First-principles data

According to rev-vdW-DF2, hexamethyldisilazane (HMDS) adsorbed on the bare Ti(0001) surface (associative (non-dissociative) adsorption at 0.84 nm⁻²) (remark: the same calculation in r2SCAN+rVV10 missed its lab check; the program warned about an electronic state; at best metastable, as a reacted form is lower in r2SCAN+rVV10) has an adsorption energy (negative if bound) of -0.94 eV. According to r2SCAN on HSE06 geometries, a missing Si atom in zircon-type HfSiO4 (charge +2, spin 2, about Cs symmetry, nucleus: O with 1 O at 1.32 Å and 1 Hf at 2.27 Å, 6.44 Å from the atom with the most spin) (remark: a lower, rearranged state exists; the state is in doubt; in a test radical the isotropic part was over 25% off the all-electron value) has an isotropic ¹⁷O hyperfine coupling a of -18.8 MHz and an axial ¹⁷O hyperfine coupling b (A∥ = a + 2b) of -23.4 MHz.